At the HSE06 on r²SCAN+rVV10 geometries level, polar orthorhombic (Pca21) ZrO2 with Ca on 6.25% of the cation sites and Ta on 12.5% of the cation sites (stress-free, one quasi-random Zr26Ta4Ca2O64 cell, uniform polarization reversal through the tetragonal structure) (remark: not checked against measurements) shows a barrier height for polarization switching of 30.8 meV per formula unit. At the PBEsol on r²SCAN geometries level, Al-site Zr (Zr_Al) in IrAl (Pm-3m, no. 221) (remark: not checked against measurements; a structure wasn't relaxed in its final electronic state) shows a solution energy of Zr relative to bulk Zr and bulk Al of 0.92 eV. At the rev-vdW-DF2 level, the reaction Al(N(CH3)2)(dmap)* → Al(N(CH3)2)* + dmap* on Al/Cu-terminated θ-CuAl2(101) (dmap: 1-dimethylamino-2-propoxide) (remark: this method missed its lab check; DFT didn't follow the whole path) shows an energy barrier for the surface reaction from the adsorbed initial state of 1.48 eV. At the HISS level, Cu in an interstitial position complexed with a Ge substitutional (Cu_i–Ge_Si) in silicon-I (spin-polarized, total moment 0 μB at charge state +1 and 1 μB at charge state 0) (remark: depends on the cell's size; such values missed their lab check) shows a photon energy of vertical emission on electron capture at charge +1, if radiative of 0.08 eV, a vertical excitation energy from the defect level to the CBM, initial charge state 0 of 0.09 eV, a vertical emission energy for recombination of a valence band hole with the defect in charge state 0 of 1.33 eV and a vertical excitation energy from the VBM to the defect level, initial charge state +1 of 1.34 eV. At the RPBE on r²SCAN geometries level, an Y atom occupying an Ta site in amorphous Ta50Si20N30 (average over sites) (remark: not checked against measurements; a learned potential made the glass) shows a substitution energy with bulk Y and bulk Ta as reference states of -0.19 eV. According to DD-PBE0 on HSE06 geometries, Sc on Ga's site next to interstitial N in wurtzite GaN (P63mc) (charge +2, spin 1/2, about Cs symmetry, nucleus: Ga with 4 N at 1.94 to 1.96 Å, 3.57 Å from the atom with the most spin) (remark: the isotropic part lacks core polarization) has a ⁶⁹Ga isotropic hyperfine coupling of -6.09 MHz and a ⁶⁹Ga anisotropic hyperfine parameter b (A∥ = a + 2b) of -0.31 MHz. According to hybrid DFT (HSE06), Zr-site Y complexed with Zr-site Y (Y_Zr–Y_Zr) in zircon-type ZrSiO4 (charge -1, spin 1/2, about Cs symmetry, nucleus: Zr with 8 O at 2.12 to 2.30 Å, 4.1 Å from the atom with the most spin) (remark: the isotropic part is numerically unsure by about 3 MHz; the isotropic part lacks core polarization) has a smallest-magnitude principal value of the ⁹¹Zr hyperfine tensor of 1.02 MHz, an intermediate-magnitude principal value of the ⁹¹Zr hyperfine tensor of 1.62 MHz and a largest-magnitude principal value of the ⁹¹Zr hyperfine tensor of 1.88 MHz. At the r²SCAN on HSE06 geometries level, Hf-site Sr complexed with Hf-site Sr (Sr_Hf–Sr_Hf) in HZO (Pc, no. 7) (polar orthorhombic phase, Hf and Zr in alternate (001) planes, charge -1, spin 1/2, about C1 symmetry, nucleus: Zr with 7 O at 2.02 to 2.29 Å, 3.99 Å from the atom with the most spin) (remark: this charge is never the stable one; the isotropic part lacks core polarization; in a test radical the isotropic part was over 25% off the all-electron value) shows a ⁹¹Zr anisotropic hyperfine coupling constant b (A∥ = a + 2b) of -6.14 MHz. At the ωB97M-V/SMD//B3LYP-D4 with 12 explicit outer waters level, the solution-phase equilibrium C2H3O2⁻ + [Y(C2H3O2)(H2O)6]²⁺ ⇌ [Y(C2H3O2)2(H2O)5]⁺ + H2O (solvent: water) (ligand, in any protonation state: acetate) (remark: this method missed its lab check; the method's mean absolute error on like measurements is 2.5 log units) shows a common logarithm of the equilibrium binding constant at 25 °C of 1.5 and a standard molar Gibbs energy of reaction at 25 °C of -8.6 kJ/mol. According to r²SCAN+rVV10, MgCp2 adsorbed on bare anatase TiO2(101) (coverage 0.86 per nm², intact) (remark: not checked against measurements; partly dissociated, with a bond stretched by over 18%) has an adsorption energy, negative when adsorption is favourable of -1.45 eV. At the DFT (PBEsol) level, perovskite CaTiO3 with 4 Na for Ca and 4 Nb for Ti in 8 formula units (one quasi-random cell, stress-free, space group P1, pseudocubic axes a ≤ b ≤ c, single domain at 0 K and fixed strain) (remark: the same calculation in r2SCAN+rVV10 missed its lab check; the perovskite cell's tilts and polarity may come from its cation order; seems to include a switch that may be irreversible; the cell is polar, so this may be a frozen ferroelectric's response; r2SCAN+rVV10 overestimates undoped CaTiO3's permittivity) shows an εr along a between E = −1 and +1 MV/cm of 182, a dielectric polarisation induced along a by a 1 MV cm⁻¹ field in the lower-permittivity sense of 11.82 μC/cm2, a stored energy density ∫E dP from 0 to 1 MV/cm along a, in the stiffer sense of 5.25 J/cm³, a P(1 MV/cm) − P(0) along a in the softer sense of 20.17 μC/cm2 and a stored energy density at 1 MV/cm along a (softer field polarity) of 8.47 J/cm³. According to DFT (PBEsol), diffusion of the pair of substitutional S and a vacancy on Ni sites along the (111) twin boundary in MnP-type NiSi (remark: not checked against measurements) has a segregation energy relative to the same defect in bulk NiSi (negative = favourable) of -1.37 eV.